First-principles data

| crystal | symmetry | method | computed smallest direct gap [eV] | Z factor at the valence band edge | quasiparticle weight at the conduction band minimum | computed E_g (with SOC) [eV] | computed minimum direct band gap with spin-orbit coupling [eV] |
|---|---|---|---|---|---|---|---|
| Al2MoO6 | P42/mnm | GW (G0W0 from r2SCAN) | 2.49 | 0.73 | 0.76 | 2.49 | 2.49 |